First-principles data

Calculations on HfZr₄Ag in No. 123 with DFT (r2SCAN) yield a states at the Fermi level of 1.12 per eV per atom.

Calculations on La₆RuGa₃ in No. 14 with DFT (r2SCAN) yield a states at the Fermi level of 0.72 per eV per atom.

With DFT (r2SCAN), we obtain for ullmannite-type PdSbS a states at the Fermi level of 0.35 per eV per atom.

Calculations on YRh2GeSi in I4mm with DFT (r2SCAN) yield a states at the Fermi level of 0.47 per eV per atom.

Calculations on TiCu₄ZnIn₂ in No. 123 with DFT (r2SCAN) yield a states at the Fermi level of 0.30 per eV per atom.

Calculations on Sc₂MnFeGe₂C in No. 8 with DFT (r2SCAN) yield a states at the Fermi level of 0.38 per eV per atom.

With DFT (r2SCAN), we obtain for Ba₂Ir₂Zn₃Ga in No. 8 a states at the Fermi level of 0.58 per eV per atom.

Calculations on Sc₈NiGa₃ in No. 186 with DFT (r2SCAN) yield a states at the Fermi level of 0.47 per eV per atom.